Computed values

We ran HSE on a (001)-cut slab of RhPt₂ (with a thickness of about 12 Å) and found that its density of states N(E) averaged over approximately EF ± 0.2 eV is 1.270 states/eV per atom.